Within GGA-PBEsol, C at the Σ9 (114)[1-10] symmetric tilt grain boundary in fcc Ir (one solute atom per 1.25 nm²) (remark: only its sign in r2SCAN was checked against measurements; the parted cell's thin grains changed as it relaxed) is found to have a solute-induced change in the work of separation per solute atom in the Rice-Wang model, solute staying where cleavage leaves it (negative = embrittling) of -0.77 eV.
substitutional S on Ti sites at the (011) twin boundary of C54-TiSi2 (one impurity atom per 1.13 nm², a being the shortest cell edge and c the longest) was studied in r²SCAN (remark: not checked against measurements; the fracture surfaces are metastable), where its solute-induced change in the work of separation per solute atom in the Rice-Wang model, lowest-energy site on either fracture surface (negative = embrittling) equals -3.51 eV, its Δ(2γ_int), solute at its most stable site on either fracture surface equals -0.50 J m-2 and its free-surface segregation energy ΔE_seg^FS in TiSi2, relative to the solute on a substitutional bulk site, for the most stable site on either fracture surface (negative = segregation favored) equals -4.18 eV.